Simulation summary

Calculations on LiRuGa2 in Fm-3m with MS2 yield a computed band gap Eg of 0.00 eV.

With GW (G0W0@PBE), we obtain for ordered Sc0.5Al0.5N in P4/mmm (+1% uniaxial strain along [100]) a computed band gap Eg of 1.73 eV.

With DFT (LDA), we obtain for N8 Ta5 V3 in Fmm2 a computed band gap Eg of 0.00 eV.

Calculations on a sheet of ordered W0.5Mo0.5Se2 with HSEsol (remark: doubtful: the step to a band edge, which was taken from another method's bands, may not hold here) yield a computed band gap Eg of 0.32 eV.